DFT results

r²SCAN with HSE06 band edges run on spurrite CCa5O11Si2, Ca-site vacancy, on the 4e position, fractional coordinates 0.33, 0.01, 0.13 (remark: further charges may be stable) finished: ZPL (e⁻ capture at q = -1) = 4.60 eV, reorganization energy for electron capture by the q = -1 defect = 1.42 eV, mean phonon energy ħω for electron capture at q = -1 = 69 meV, S (Huang–Rhys, lower bound) for e⁻ capture at q = -1 = 20.6, classical barrier height Eb for radiationless electron capture at defect charge -1 = 1.79 eV, free-to-bound emission peak (radiative electron capture, initial q = -1) = 3.19 eV
r²SCAN with HSE06 band edges run on Sr2P2S6 in P21/c, Cl on S's site, site 4e at 0.36 0.5 0.26 (remark: further charges may be stable) finished: unpaired electron count at charge +1 = 0.00, unpaired electron count at charge 0 = 1, unpaired electron count at charge -1 = 0.00
DFT-r2SCAN run on Ca4O9Ru2 in P2_1/c, (10-1) surface plane, terminated by a half layer of O over Ca2O0.5 (out of Ca3O), O, 3 O, CaRu2, 3 O and O, from the bulk band edges finished: ionisation energy = 4.17 eV
r²SCAN with HSE06 band edges run on BaTi2O5 in Pnma, Cl on O's site, site 4c at 0.1 0.25 0.92 (remark: further charges may be stable) finished: unpaired electron count at charge +1 = 0.00, unpaired electron count at charge 0 = 1
DFT-HSE06 run on monoclinic HfO2 in P2_1/c, Mg substitutional on Hf complexed with a Nb substitutional on Hf (remark: the host may rearrange around Mg_Hf–Nb_Hf(+1)) finished: (-/+) transition level above the valence band = 1.12 eV, (-/+) transition level below the conduction band = 4.57 eV
r²SCAN with HSE06 band edges run on HgBeSe2 in I-42d, Li on Hg's site, in the growth that favours it most (remark: further charges may be stable) finished: defect formation energy E^f for a mid-gap Fermi level = -0.13 eV
DFT-r2SCAN run on Ba2In3Sn in Cm, (100) surface plane, terminated by Ba over In finished: work function φ = 2.42 eV
DFT-r2SCAN run on C4Hf4Nb in I4/m, (101) surface plane, terminated by Hf over C, Hf and C finished: work function φ = 3.00 eV
DFT-HSE06 run on Au2O4Sr in I4_1/a, antisite Au on the Sr sublattice finished: (0/+) donor level above the valence band = 0.63 eV, (0/+) donor level below the conduction band = 2.63 eV, (-/0) acceptor level above the valence band = 1.88 eV, (-/0) acceptor level below the conduction band = 1.38 eV
DFT-r2SCAN run on Mg3Rh2Sc3 in P-62m, (11-20) surface plane, terminated by Mg over 2 Sc and, on the other side, terminated by 2 Mg over 2 Rh finished: average surface energy = 1.26 J m-2, average tensile surface stress (τ11 + τ22)/2 = 0.6 N/m
r²SCAN with HSE06 band edges run on CdF6Pd in R-3, O substitutional on F finished: luminescence band width at 300 K for capture of a hole by the defect with charge -1 = 0.52 eV
r²SCAN with HSE06 band edges run on CaO5Se2 in Pbca, Ca-site vacancy finished: (2-/-) double acceptor level above the valence band = 1.84 eV, (2-/-) double acceptor level below the conduction band = 3.06 eV
DFT-r2SCAN run on Au5V in Cmmm, (001) surface plane, terminated by a half layer of Au over VAu2 finished: scalar surface stress ½ Tr f (positive if tensile) = 1.5 N/m
r²SCAN+rVV10 run on Pd(AsF6)2 in P-1, (01-1) surface, ending in F over F and F finished: calculated E_gap at the surface = 2.31 eV
DFT-HSE06 run on IrO6PdSr3 in C2/c, (010) surface plane, terminated by Sr2O2 over Sr, from the bulk band edges finished: conduction band minimum below the vacuum level = 1.76 eV
DFT-HSE06 run on columbite-type MgO6V2 in Pbcn, (100) surface plane, terminated by O over V, from the bulk band edges finished: conduction band minimum below the vacuum level = 5.27 eV